Computed values

With LAK + Landauer transport, we obtain for the Al-terminated θ-CuAl2(110) / 3.3 N atoms per nm² / Al2-terminated θ-CuAl2(110) junction (listed from the bottom up, close-packed rows parallel) (remark: the same calculation in r2SCAN missed its lab check on sharp joins of pure metals; an idealized interface) a specific resistance (resistance × area) of 0.887 fΩ m², a mean electron reflectivity of 43.8 % and a ballistic Landauer conductance per unit area of 0.4944 ×10¹⁵ S/m².
Calculations on the Σ43 (335)[1-10] symmetric tilt grain boundary in fcc Au with PBEsol + Landauer transport (remark: the same calculation in r2SCAN missed its lab check; a lower structure may exist) yield a specific resistance (resistance × area) of 0.216 fΩ m², a mean electron reflectivity of 15.6 % and a ballistic Landauer conductance per unit area of 0.7229 ×10¹⁵ S/m².
Calculations on the (123) twinning boundary of C54 TiSi$_2$ (a < b < c setting) with r2SCAN + Landauer transport (remark: this method missed its lab check on pure metals' clean boundaries; a lower structure may exist) yield a specific resistance (resistance × area) of 2.05 fΩ m², a mean electron reflectivity of 55.8 % and a ballistic Landauer conductance per unit area of 0.2724 ×10¹⁵ S/m².
With LAK + Landauer transport, we obtain for the Σ37 (743)[-111] symmetric tilt grain boundary in bcc Ta (remark: the same calculation in r2SCAN missed its lab check; may include another fault beside the boundary; may depend on the cell's size; the boundary changed form in its last relaxation) a specific resistance (resistance × area) of 0.609 fΩ m², a mean electron reflectivity of 50.0 % and a ballistic Landauer conductance per unit area of 0.8216 ×10¹⁵ S/m².
With r2SCAN + Landauer transport, we obtain for the Σ25 (430)[001] symmetric tilt grain boundary in CsCl-type RhAl (remark: this method missed its lab check on pure metals' clean boundaries) a specific resistance (resistance × area) of 2.01 fΩ m², a mean electron reflectivity of 45.7 % and a ballistic Landauer conductance per unit area of 0.2279 ×10¹⁵ S/m².
With PBEsol + Landauer transport, we obtain for the L12 Al3Sc(111) / about 10 Å of melt-quenched TaN / L12 Al3Sc(111) junction (the lowest in energy of 3 small samples, listed from the bottom up, close-packed rows parallel, the two leads twinned) (remark: the same calculation in r2SCAN missed its lab check on sharp joins of pure metals; a learned potential made the glass; the film has reacted with the leads) a specific resistance (resistance × area) of 6.22 fΩ m², a mean electron reflectivity of 77.1 % and a ballistic Landauer conductance per unit area of 0.1239 ×10¹⁵ S/m².
With PBEsol + Landauer transport, we obtain for the (33-61) twin boundary in WC-type TaN (remark: the same calculation in r2SCAN missed its lab check on pure metals' clean boundaries; sensitive to the cell, as the crystal has few channels) a specific resistance (resistance × area) of 74.3 fΩ m², a mean electron reflectivity of 77.0 % and a ballistic Landauer conductance per unit area of 0.01037 ×10¹⁵ S/m².
With LAK + Landauer transport, we obtain for the a fault with a vector of about [0.25 -0.5 0.25], which began as the Al-rich antiphase boundary on (1 0 1) with displacement vector 1/2[1 -1 0] in L12 Al3Lu (remark: the same calculation in r2SCAN missed its lab check on pure metals' clean boundaries; it slid to another displacement vector as it relaxed) a specific resistance (resistance × area) of 0.760 fΩ m², a mean electron reflectivity of 30.1 % and a ballistic Landauer conductance per unit area of 0.3961 ×10¹⁵ S/m².